GaN, vacancy-In pair (V_{Ga}–In_{Ga}), charge state -1, S = 1, approximately Cs symmetry by PBEsol on HSE06 geometries → combined contribution of all gallium atoms to the net spin magnetisation 0.01 electrons, combined contribution of all indium atoms to the net spin magnetisation 0.00 electrons, combined contribution of all nitrogen atoms to the net spin magnetisation 1.99 electrons